formula & symmetry & case & functional & result \\
\hline
Ga2 S1 Se1 Te1 & Cc, No. 9 & strained +1.5% in shear between [010] and [001] & DFT (LDA) & strong-absorption onset (α = 10 μm⁻¹) 2.376 eV; reflectance R at λ = 589 nm 29.86 %; refractive index at 589 nm 3.379; 589 nm extinction coefficient 0.306; refractive index at 193 nm 1.760; 193 nm extinction coefficient 1.975 \\
Y2OsNiGe4 & Amm2 & - & DFT (r2SCAN) & bulk modulus B$_{0}$ 111 GPa \\